First-principles data

## trigonal RbGaUBr6 (space group P-31c)
r2SCAN+U results
saturation magnetisation μ_0M_s: 0.063 T

## rhombohedral uranium nitride bromide (space group R-3m)
r2SCAN+rVV10 results
saturation magnetisation μ_0M_s: 0.36 T
spin polarization P at the Fermi energy: 100 %

## tetragonal MgCoSn4 (space group I4/mcm)
r2SCAN results
saturation magnetisation μ_0M_s: 0.093 T
spin polarization P at the Fermi energy: 64 %

## TiVO4 (space group I41md)
r2SCAN+U results
saturation magnetisation μ_0M_s: 0.19 T